Simulation summary

[rev-vdW-DF2] α-cristobalite SiO2(101) with 4.9 single silanols per nm², band of the O-H stretch of hydrogen-bonded OH bonded to Si (the higher in wavenumber of 2 such; one mode per cell) at the reacting site after the step Hf-O-H* + SiCl4 → Hf-O-SiCl3* + HCl (earlier: HfCl4 binds at O-H and loses Cl as HCl, then H2O replaces the grafted group's Cl with OH, releasing HCl (three times)), 1.6 nm² cell (remark: such values missed their lab check in r2SCAN+rVV10; the product may have lower forms): harmonic vibrational wavenumber ν̃ = 3340 cm^-1